{"compound": "I4/m Nb5Se4(100) on Fm-3m BaF2(110)", "method": "r2SCAN+rVV10 with HSE06 band edges", "remark": "this method failed a lab check: a barrier's change between two metals on one substrate", "Schottky barrier Φn [eV]": 4.54, "Schottky barrier Φp [eV]": 4.29}
{"compound": "Au(001) on HfO2(210) (polar orthorhombic hafnia structure)", "method": "r2SCAN+rVV10 with HSE06 band edges", "Schottky barrier Φn [eV]": 3.29, "observed": "Au on HfO2: Schottky barrier for electrons 3.7 eV (ALD film on (100) Si, internal photoemission)"}
{"compound": "HfTe2 contact to MoS2 monolayer", "method": "r2SCAN+rVV10 with HSE06 band edges", "remark": "this method failed a lab check: a barrier's change between two contacts, against spectra", "Schottky barrier Φn [eV]": 0.696, "Schottky barrier Φp [eV]": 1.38}
{"compound": "Mg(0001)/perovskite CaSnO3(001) interface, fit 3", "method": "r2SCAN+rVV10 with HSE06 band edges", "remark": "this method failed a lab check: a barrier's change between two metals on one substrate", "Schottky barrier Φn [eV]": -0.157, "Schottky barrier Φp [eV]": 4.37}
{"compound": "In–AlGaSb2(001) interface", "method": "r2SCAN with HSE06 band edges", "remark": "this method failed a lab check: a barrier's change between two contacts on one III–V crystal; this method failed a lab check: a barrier's change between two nitrides or other such compounds on Si or Ge", "Schottky barrier Φn [eV]": 0.636, "Schottky barrier Φp [eV]": 0.212}
{"compound": "K(110)/Y2O3(110) interface", "method": "r2SCAN+rVV10 with HSE06 band edges", "remark": "this method failed a lab check: a barrier's change between two metals on one substrate", "Schottky barrier Φn [eV]": 1.20, "Schottky barrier Φp [eV]": 4.48}
{"compound": "Pd(111)/Ca2PI(10-14) interface, fit 4", "method": "r2SCAN+rVV10 with HSE06 band edges", "remark": "this method failed a lab check: a barrier's change between two metals on one substrate", "Schottky barrier Φn [eV]": 0.968, "Schottky barrier Φp [eV]": 1.36}
{"compound": "PdAs2(100)/NiO(100) interface", "method": "r2SCAN+rVV10 with HSE06 band edges", "remark": "this method failed a lab check: a barrier's change between two metals on one substrate", "Schottky barrier Φn [eV]": 3.22, "Schottky barrier Φp [eV]": 1.41}
{"compound": "Ru(0001) on MgO(001)", "method": "r2SCAN+rVV10 with HSE06 band edges", "Schottky barrier Φn [eV]": 3.75}
{"compound": "Pm-3n W(110) on P-4m2 InGaSb2(112) [zincblende (110)]", "method": "r2SCAN+rVV10 with HSE06 band edges", "remark": "this method failed a lab check: a barrier's change between two metals on one substrate", "Schottky barrier Φn [eV]": 0.0972, "Schottky barrier Φp [eV]": 0.0153}
{"compound": "Ru2B3(10-10)/RbTmO2(10-14) interface, fit 2", "method": "r2SCAN+rVV10 with HSE06 band edges", "remark": "this method failed a lab check: a barrier's change between two metals on one substrate; 4f levels left out", "Schottky barrier Φn [eV]": 2.17, "Schottky barrier Φp [eV]": 2.95}
{"compound": "I4/mmm VNi3(001) on F-43m BN(110)", "method": "r2SCAN+rVV10 with HSE06 band edges", "remark": "this method failed a lab check: a barrier's change between two metals on one substrate", "Schottky barrier Φn [eV]": 3.00, "Schottky barrier Φp [eV]": 2.80}
{"compound": "RuAl(110)/As2Te3(001) interface", "method": "r2SCAN+rVV10 with HSE06 band edges", "remark": "this method failed a lab check: a barrier's change between two metals on one substrate", "Schottky barrier Φn [eV]": -0.0268, "Schottky barrier Φp [eV]": 0.692}
{"compound": "TaMoN(001)/ZnGeP2(110) interface", "method": "r2SCAN+rVV10 with HSE06 band edges", "remark": "this method failed a lab check: a barrier's change between two metals on one substrate", "Schottky barrier Φn [eV]": 1.58, "Schottky barrier Φp [eV]": 0.289}
{"compound": "Ho–BP(110) interface", "method": "r2SCAN with HSE06 band edges", "remark": "this method failed a lab check: a barrier's change between two contacts on one III–V crystal; this method failed a lab check: a barrier's change between two nitrides or other such compounds on Si or Ge; 4f levels left out", "Schottky barrier Φn [eV]": 1.28, "Schottky barrier Φp [eV]": 0.664}
{"compound": "V3Ge(100)/Bi4Si3O12(100) interface", "method": "r2SCAN+rVV10 with HSE06 band edges", "remark": "this method failed a lab check: a barrier's change between two metals on one substrate", "Schottky barrier Φn [eV]": 2.44, "Schottky barrier Φp [eV]": 2.39}
{"compound": "Na(110)/RbCaF3(110) interface", "method": "r2SCAN+rVV10 with HSE06 band edges", "remark": "this method failed a lab check: a barrier's change between two metals on one substrate", "Schottky barrier Φn [eV]": 1.52, "Schottky barrier Φp [eV]": 7.19}
{"compound": "Nb3Ge(111)/Cu2CdSiS4(010) interface", "method": "r2SCAN+rVV10 with HSE06 band edges", "remark": "this method failed a lab check: a barrier's change between two metals on one substrate", "Schottky barrier Φn [eV]": 1.08, "Schottky barrier Φp [eV]": 1.27}
{"compound": "Na(110)/GdAlO3(100) interface", "method": "r2SCAN+rVV10 with HSE06 band edges", "remark": "this method failed a lab check: a barrier's change between two metals on one substrate; 4f levels left out", "Schottky barrier Φn [eV]": 1.82, "Schottky barrier Φp [eV]": 5.02}
{"compound": "LaB6(111)/Tl2BeF4(100) interface", "method": "r2SCAN+rVV10 with HSE06 band edges", "remark": "this method failed a lab check: a barrier's change between two metals on one substrate", "Schottky barrier Φn [eV]": 1.38, "Schottky barrier Φp [eV]": 3.69}
{"compound": "TiN–GaSb(100) interface", "method": "r2SCAN with HSE06 band edges", "remark": "this method failed a lab check: a barrier's change between two contacts on one III–V crystal; this method failed a lab check: a barrier's change between two nitrides or other such compounds on Si or Ge", "Schottky barrier Φn [eV]": 0.377, "Schottky barrier Φp [eV]": 0.161}
{"compound": "1T-TaS2 contact to α-In2Se3 monolayer (octahedral In down)", "method": "r2SCAN+rVV10 with HSE06 band edges", "remark": "this method failed a lab check: a barrier's change between two contacts, against spectra", "Schottky barrier Φn [eV]": 0.0142, "Schottky barrier Φp [eV]": 1.52}
{"compound": "MnIr(112)/CdTe(110) interface", "method": "r2SCAN+rVV10 with HSE06 band edges", "remark": "this method failed a lab check: a barrier's change between two metals on one substrate", "Schottky barrier Φn [eV]": 0.0681, "Schottky barrier Φp [eV]": 1.22}
{"compound": "P6/mmm LaGa2(10-12) on Ia-3d Y3Al5O12(100)", "method": "r2SCAN+rVV10 with HSE06 band edges", "remark": "this method failed a lab check: a barrier's change between two metals on one substrate", "Schottky barrier Φn [eV]": 1.27, "Schottky barrier Φp [eV]": 4.98}